Simulation summary

- amorphous In-Ga oxide (In:Ga = 1:5), Ga atom (with a share of the trapped electrons; neighbours O at 1.90, 1.91 and 1.92 Å; H at 2.17 Å; nearest metal Ga at 2.38 Å; 1.44 Å from the defect) at an O vacancy holding one H (charge -1; as H on metal; the missing O was bonded to 1 In and 2 Ga; nearest metals Ga at 1.4 Å, Ga at 1.6 Å, In at 2.4 Å, Ga at 2.8 Å and Ga at 3.4 Å): HSE06 on r2SCAN geometries (remark: such values missed their lab check; a learned potential made the glass; metals trap two of the electrons, and in HSE06 such forms are almost never as stable as charge +1) NQCC C_Q for Ga-71 -28.8 MHz, asymmetry parameter of the nuclear quadrupole interaction 0.30
- amorphous In-Ga-Zn-O (In:Ga:Zn = 1:4:1), Ga atom (bonded to 5 O; to 4 O without the defect; 4.00 Å from the defect) at interstitial H (charge -1; as H on metal; nearest metals Zn at 1.7 Å, Zn at 1.7 Å, Ga at 2.6 Å, Ga at 3.1 Å and In at 3.3 Å): r2SCAN meta-GGA (remark: such values missed their lab check; a learned potential made the glass; usually not the lowest form at this charge) NQCC C_Q for Ga-71 -12.7 MHz, asymmetry parameter of the nuclear quadrupole interaction 0.59
- amorphous In-Ga-Zn-O (In:Ga:Zn = 2:3:1), Ga atom (with a share of the trapped electrons; neighbours O at 1.91, 1.92 and 1.93 Å; nearest metal Ga at 2.47 Å; 2.02 Å from the defect) at an O vacancy (charge 0; the missing O was bonded to 2 Ga and 1 Zn; nearest metals Ga at 0.9 Å, Ga at 2.0 Å, Zn at 2.2 Å, Zn at 2.9 Å and Ga at 3.2 Å): HSE06 on r2SCAN geometries (remark: such values missed their lab check; a learned potential made the glass; includes a lasting rearrangement of the glass; the sign means little, as η is near 1) NQCC C_Q for Ga-71 22.4 MHz, asymmetry parameter of the nuclear quadrupole interaction 0.98
- amorphous ternary oxide containing indium and gallium in a mole ratio of 1 to 1, Ga atom (bonded to 4 O; 3.45 Å from the defect) at an O vacancy holding one H (charge +1; as H on metal; the missing O was bonded to 2 In and 2 Ga; nearest metals Ga at 2.1 Å, In at 2.2 Å, Ga at 2.4 Å, In at 2.9 Å and In at 3.4 Å): r2SCAN meta-GGA (remark: such values missed their lab check; a learned potential made the glass; the structure isn't a minimum in HSE06) NQCC C_Q for Ga-71 -20.2 MHz, asymmetry parameter of the nuclear quadrupole interaction 0.64
- amorphous ternary oxide containing gallium and zinc in a mole ratio of 2 to 1, Ga atom (bonded to 4 O at 1.79 to 1.91 Å) (the higher in coupling of 2 such), defect-free, melt-quenched sample 7: r2SCAN with semicore states (remark: such values missed their lab check; a learned potential made the glass) NQCC C_Q for Ga-71 20.8 MHz
- amorphous ternary oxide containing gallium and zinc in a mole ratio of 1 to 1, Ga atom (bonded to 4 O; 2.22 Å from the defect) at an O vacancy (charge +2; the missing O was bonded to 2 Ga and 1 Zn; nearest metals Zn at 2.0 Å, Ga at 2.2 Å, Ga at 2.9 Å, Zn at 3.3 Å and Ga at 3.5 Å): LAK on r2SCAN geometries (remark: such values missed their lab check; a learned potential made the glass) NQCC C_Q for Ga-71 26.1 MHz
- amorphous Ga-Zn oxide (Ga:Zn = 5:1), Ga atom (bonded to 4 O; to 5 O without the defect; 1.98 Å from the defect) at an O vacancy (charge +2; the missing O was bonded to 4 Ga; nearest metals Ga at 2.0 Å, Ga at 2.1 Å, Ga at 2.3 Å, Ga at 2.4 Å and Ga at 3.6 Å): r2SCAN meta-GGA (remark: such values missed their lab check; a learned potential made the glass) NQCC C_Q for Ga-71 -17.7 MHz, asymmetry parameter of the nuclear quadrupole interaction 0.11
- Ga₂O₃ in the amorphous state, Ga atom (bonded to 4 O at 1.81 to 1.85 Å), defect-free, melt-quenched sample 7: r2SCAN with semicore states (remark: such values missed their lab check; a learned potential made the glass) NQCC C_Q for Ga-71 -9.9 MHz
- amorphous In-Ga oxide (In:Ga = 1:2), Ga atom (with a share of the trapped electrons; neighbours O at 1.87, 1.92 and 1.95 Å; nearest metal Ga at 2.49 Å; 3.81 Å from the defect) at interstitial H (charge -1; as a hydroxyl; nearest metals Ga at 2.4 Å, In at 2.6 Å, Ga at 2.7 Å, Ga at 2.8 Å and Ga at 3.1 Å): LAK on r2SCAN geometries (remark: such values missed their lab check; a learned potential made the glass; metals trap two of the electrons, and in HSE06 such forms are almost never as stable as charge +1; includes a lasting rearrangement of the glass) NQCC C_Q for Ga-71 -32.5 MHz, asymmetry parameter of the nuclear quadrupole interaction 0.40
- amorphous In-Ga-Zn-O (In:Ga:Zn = 3:1:1), Ga atom (bonded to 4 O; to 5 O without the defect; 3.85 Å from the defect) at an O vacancy (charge +2; the missing O was bonded to 2 In and 2 Zn; nearest metals In at 2.0 Å, In at 2.2 Å, Zn at 2.6 Å, Zn at 2.9 Å and Zn at 3.1 Å): LAK on r2SCAN geometries (remark: such values missed their lab check; a learned potential made the glass; includes a lasting rearrangement of the glass) NQCC C_Q for Ga-71 -30.4 MHz
- amorphous In-Ga-Zn-O (In:Ga:Zn = 1:2:1), Ga atom (bonded to 4 O; 3.07 Å from the defect) at interstitial H (charge -1; as H on metal; nearest metals Zn at 1.6 Å, Ga at 1.9 Å, Ga at 3.0 Å, Ga at 3.1 Å and Ga at 3.2 Å): HSE06 on r2SCAN geometries (remark: such values missed their lab check; a learned potential made the glass; usually not the lowest form at this charge) NQCC C_Q for Ga-71 23.5 MHz
- amorphous In-Ga-Zn-O (In:Ga:Zn = 1:1:4), Ga atom (bonded to 4 O; 3.44 Å from the defect) at interstitial H (charge -1; as H on metal; nearest metals In at 1.8 Å, In at 2.1 Å, Zn at 2.2 Å, Zn at 2.4 Å and Zn at 3.2 Å): LAK on r2SCAN geometries (remark: such values missed their lab check; a learned potential made the glass; usually not the lowest form at this charge) NQCC C_Q for Ga-71 -13.8 MHz